Formula & Symmetry & Theory & Result \\
\hline
AgIBr₄ & C2/c & r2SCAN+rVV10 shifted to the HSE06 gap & refractive index along the b axis at 589 nm 1.90; index of refraction at 589 nm for light polarized 21° from the c-axis 3.19; principal refractive index at 589 nm (20° from a) 3.22 \\
Ba₂CuTeS₅ & Cmc2₁ & r2SCAN+rVV10 shifted to the HSE06 gap & index of refraction for a-polarized light (589 nm) 2.46; refractive index along the b axis at 589 nm 2.81; real part of the refractive index for E ∥ c at 589 nm 2.90 \\
Sr₆Ta₂O₁₁ & P1 & r2SCAN shifted to the HSE06 gap & principal refractive index at 589 nm (49° from a) 1.91; index of refraction at 589 nm along a principal axis tilted 19° from b 1.92; n (λ = 589 nm, E nearly ⊥ ab) 1.93 \\
RbCeCdTe3 & Cmcm & r2SCAN+rVV10 shifted to the HSE06 gap & index of refraction for a-polarized light (589 nm) 2.54; refractive index along the b axis at 589 nm 2.41; real part of the refractive index for E ∥ c at 589 nm 2.54 \\